Calculated properties

Compound	Symmetry	System	experiment	Method	Remark	Result
α-TiCl3	R-3	-	density = 2.71 g/cm³ (α, X-ray diffraction), a = 6.12, c = 17.5 Å (α, BiI3 type)	r2SCAN+rVV10	-	ρ 2.855 g/cm³; avg. NN distance r_NN 2.412 Å; a-axis lattice constant 5.971 Å; length of lattice vector c 17.43 Å; avg. NN distance at the Ti site (6 neighbors) 2.413 Å
C8H4Cl2N2	C2/c	at 4 GPa	-	r2SCAN+D3(BJ)-ATM	-	harmonic mean of the directional hole effective masses 1.308 mₑ
Cu2HgSnS2Te2	Fmm2	-	-	PBEsol	-	reflectance at 589 nm 32.68 %; refractive index at 589 nm 3.147; imaginary part of the refractive index at 589 nm 1.226; refractive index at 193 nm 1.700; imaginary part of the refractive index at 193 nm 1.906
Pb2BiTaO6	C2/m	-	-	PBEsol	without LO-TO splitting	top zone-centre optical mode 743 1/cm
CdCsCl2Br	P4/mmm	-	-	r²SCAN	-	C33 59.76 GPa; C44 12.67 GPa; Poisson's ratio from the Hill-averaged bulk and shear moduli 0.293; polycrystalline P-wave velocity 3.595 km/s; isotropic aggregate V_S 1.943 km/s; Debye temperature Θ_D from the average sound velocity 206.1 K
NaSrRhF6	P312	+1.6% biaxial strain in the (0001) plane	-	r²SCAN	-	V/N 15.2 Å³/atom
Mo7Mn	P4/mmm	(100)-plane biaxial strain: +1.6%, cell clamped out of plane	-	r²SCAN	-	theoretical bandgap 0.00 eV
Cu7Au3	C2/m	-	-	PBEsol	-	formation energy -0.04 eV per atom
K2CdCl4	C2/m	-	-	PBEsol	-	V/N 26.7 Å³/atom
Y4Ge3	I-43d	at 1.5 GPa	-	r²SCAN	doubtful: the average over energy may be far from the value at the Fermi level itself, and can even change the other way	D(E) averaged from about 0.4 eV below to about 0.4 eV above E_F 0.385 states/eV per atom
Sn2SeTe	Pmn21	+2.4% axial strain in the [100] direction	-	LDA	-	electron effective mass m* 0.22 mₑ
RuRb2I6	Fm-3m	-	-	MACE-MPA-0 (machine-learned potential)	-	formation energy -0.87 eV per atom